DFT results

benzotriazole adsorbed on bare NiAl(110), coverage 1.08 per nm², intact by vdW-DF2 (remark: the same calculation in r2SCAN+rVV10 missed its lab check) → E_slab+ads − E_slab − E_ads,free -0.58 eV
single F atom adsorbed on a suspended 2H-WSe2 monolayer by HSE06 (remark: not checked against measurements) → binding energy of the free neutral atom to the sheet (positive if bound) 1.18 eV
Ir self-diffusion along the Σ5 (001) twist grain boundary in fcc Ir by PBEsol (remark: the same calculation in r2SCAN missed its lab check; may depend on the cell's width) → self-interstitial formation energy E_f^SIA of Ir 2.73 eV
transition state for the gas-phase protolysis reaction WCl5 + N2H4 → W(NH2NH)Cl4 + HCl, doublet path, step 2 of 2 by ωB97X-D3(BJ) → H–Cl distance (bond formed in the reaction) 1.63 Å, H-Cl Mayer bond order (bond formed by the reaction) 0.50